a mean-field microkinetic model on optB88-vdW//rev-vdW-DF2 (worse than guessing on published processes) run on thermal Ti(C6H6)2/SiHCl3/H2 ALD of TiSi2 on C54-TiSi2(131) with Si/Ti termination (a < b < c setting), doses: 10 Pa for 2 s then 100 Pa for 10 s then 100 Pa for 10 s, with 5 s purges (remark: this model missed its lab check; the model has no sink for the precursor's carbon, so any that stays limits growth; some by-products' volatility is assumed; etching; that may be false, as this functional puts deposition too far uphill; the amount may depend on the film's assumed reach; etching may be this functional's error) finished: net growth per cycle (GPC) of Si at 400 °C = -9.0 atoms/nm², net growth per cycle (GPC) of Ti at 400 °C = -4.5 atoms/nm²
r2SCAN + harmonic transition-state theory run on Ta2C in P-3m1, O migration by the interstitial mechanism, in the fastest direction, within the (001) plane (remark: not checked against measurements; one saddle of the network is mostly a move of host atoms, with an assumed prefactor) finished: log10 of the diffusion coefficient in m²/s at 100 °C = -30.6, log10 of the diffusion coefficient in m²/s at 400 °C = -19.8, log10 of the diffusion coefficient in m²/s at 800 °C = -14.8, Arrhenius activation energy E_a of diffusion at 400 °C = 1.80 eV, base-10 logarithm of the Arrhenius prefactor for diffusion in m²/s at 400 °C = -6.4
r2SCAN+rVV10 run on (111) surface of iridium with 25% of its fcc hollows occupied by oxygen in a 2×2 superstructure, C atom (bonded to 3 H and N; C-N 1.46 Å; one of 3 alike) of intact adsorbed Al(NMe2)3, adsorbate coverage of 0.98 per nm² finished: shortest C–H bond length = 1.09 Å, largest bond length d(C–H) = 1.10 Å, height h above the top non-H atom of the adsorbate-free slab = 2.8 Å
HSE06 run on N_O near the a-SiO2/a-InGaZnO4 interface, distance to interface 1 = 1.3 Å, in a-SiO2, nearest neighbors 2 × Si, 1 × Zn (remark: one site in one model) finished: spin-only total magnetic moment of the supercell, charge state 0 = 1 μB, nearest-neighbor distance of the N atom, to Si, charge state 0 = 1.741 Å, IAO charge on the nitrogen atom (q = 0) = -0.88 e, largest atomic Hirshfeld spin population, on N, charge state 0 = 0.71 μB
GGA-PBEsol run on cluster of 4 Re atoms on α-cristobalite SiO2(101) with 4.9 surface F per nm², without surface reaction (remark: the same calculation in r2SCAN+rVV10 missed its lab check; rests on an intact structure that is metastable against reacting with the surface) finished: relative energy of the upright or heaped isomer with respect to the flat-lying isomer = -0.21 eV
HSE06 run on V_Si near the SiO2/Si0.75Ge0.25(001) interface (Si0.75Ge0.25 strain-relaxed), 1.2 Å into the Si0.75Ge0.25 from interface 1, at a site bonded to 1 Ge + 1 O + 2 Si (remark: one site in one model; includes a wider rearrangement of the stack; its rebonding leaves an atom further out short of a bond; not converged with the cell's size; this method missed its lab check) finished: (0/-1) charge transition level above the VBM of Si0.75Ge0.25 = 0.88 eV, (0/-1) charge transition level below the CBM of Si0.75Ge0.25 = 0.12 eV, E(0/-1) − E_V, with E_V of amorphous SiO2 = 5.04 eV, thermodynamic transition level (0/-1), energy below the conduction band minimum of amorphous SiO2 = 2.43 eV, (-1/-2) charge transition level above the VBM of Si0.75Ge0.25 = 0.98 eV, (-1/-2) charge transition level below the CBM of Si0.75Ge0.25 = 0.03 eV
RPBE run on single Sn adatom at a close-packed step of fcc Co(100) (remark: the same calculation in r2SCAN+rVV10 missed its lab check on barriers) finished: activation energy for adatom hopping on the upper terrace = 0.362 eV, activation energy for adatom hopping along the foot of the step = 0.206 eV, activation energy for hopping down over the step edge, starting at the upper edge = 0.621 eV, ESB for a descending hop (descent transition state relative to terrace transition state) = 0.309 eV, push-out barrier for step descent, from the upper edge = 0.850 eV, excess energy of the exchange-descent transition state over the terrace-diffusion transition state = 0.538 eV
HSE06 run on zinc-blende GaAs in F-43m, Ga_As–N_As complex, lowest formation energy configuration for each q finished: minimum principal component of the elastic dipole tensor, charge state -1, Fermi level at the valence band maximum (positive for expansion) = -13.8 eV, middle eigenvalue of the elastic dipole tensor, charge state -1, E_F at the valence band maximum (positive for lattice expansion) = -10.7 eV, largest principal value of the elastic dipole tensor in charge state -1 with the Fermi level at the VBM (positive for lattice expansion) = -9.7 eV
r2SCAN+rVV10 run on non-crystalline Sc2O3, one Ne atom, at one cell's bottleneck, in a ring of 4 Sc and 4 O atoms, centred 1.92 Å from the nearest atom of the undisturbed glass, closest contact Ne to O 2.16 Å, at the transition state (remark: a learned potential made the glass) finished: net Bader charge of the neon atom = -0.07 e, maximum host-atom displacement = 0.35 Å, glass deformation energy E_def = 0.62 eV
r²SCAN run on 4H-SiC, S_C–v_C complex, lowest formation energy configuration for each q (remark: not checked against measurements) finished: relaxation volume ΔV_rel of the +1 charge state, Fermi energy at the valence band edge = 7.8 Å3, relaxation volume ΔV_rel of the +1 charge state, Fermi energy at the conduction band edge = 8.1 Å3, rate of change of the formation energy with equibiaxial tensile strain in (001), charge +1, Fermi level at the top of the valence band = -78 meV/%, strain derivative of the defect formation energy for uniaxial stress along [100] (tensile strain positive), charge state +1, E_F at the VBM, minimum over defect orientations = -147 meV/%, upper limit over orientations of the formation energy vs. tensile strain slope, uniaxial stress along [100], charge +1, Fermi energy at the valence band edge = 27 meV/%
HSE06 run on AlSb in F-43m, Ir on Al's site (remark: spin-orbit coupling matters here, and is left out; less sure for a partly filled d or f shell) finished: ε(0/+1) − E_v = 0.46 eV, E_c − ε(0/+1) = 1.30 eV, ε(−1/0) − E_v = 0.92 eV, E_c − ε(−1/0) = 0.83 eV, ε(−2/−1) − E_v = 1.34 eV, E_c − ε(−2/−1) = 0.41 eV
DD-RSH-CAM run on Al8SbAs7 in F-43m, Fe_Al center, ordered alloy, 16e site, 3 As + 1 Sb neighbours at a mean 2.49 Å (remark: less sure for a partly filled d or f shell; this method missed its lab check) finished: ε(−1/0) − E_v = 0.76 eV, E_c − ε(−1/0) = 1.02 eV
r2SCAN+rVV10 run on zinc blende AlN co-doped with 25% Be and 25% Si on the cation sites, stress-free, Al24Be12Si12N48 SQS supercell, one configuration finished: average QTAIM atomic charge of Al = 2.50 e, average QTAIM atomic charge of Si = 3.15 e, average QTAIM atomic charge of Be = 1.73 e, average QTAIM atomic charge of N = -2.47 e
r²SCAN run on amorphous In-Ga-Zn-O (In:Ga:Zn = 2:3:1), O atom (bonded to 2 In and 1 Ga; 2.98 Å from the defect) at interstitial H (charge -1; as a hydroxyl; nearest metals In at 2.6 Å, In at 2.7 Å, In at 2.7 Å, In at 2.8 Å and In at 2.9 Å) (remark: such values missed their lab check; a learned potential made the glass; it may ionize in a larger cell; metals trap two of the electrons, and in HSE06 such forms are almost never as stable as charge +1; includes a lasting rearrangement of the glass) finished: C_Q(¹⁷O) = 4.28 MHz, EFG asymmetry parameter η = 0.80
DD-r2SCAN run on β-Ga2O3 in C2/m, Ir on Ga's site, in its lowest form at each charge (remark: the supercell may bias an open shell's anisotropy; not checked against measurements) finished: rate of change of the formation energy with equibiaxial tensile strain in (001), charge +2, Fermi level at the top of the valence band = -33 meV/%, first derivative of the defect formation energy with respect to tensile strain, [100] uniaxial stress, q = +2, Fermi level pinned at the top of the valence band = 21 meV/%
RPBE//rev-vdW-DF2 run on the reaction TiCpCl3* → Ti(cyclo[CCHCHCHCH])Cl3* + H* on Al-terminated Al3Ti(110) precovered with 17.1 H per nm², 1.4 nm² cell (remark: the layer rearranges into a higher form than its reference, and a lower one may exist; the surface itself rearranges; the search may have missed a lower arrangement of the layer; the reactant is unbound in this method, so this means little) finished: barrier height from the adsorbed reactant to the transition state = 1.33 eV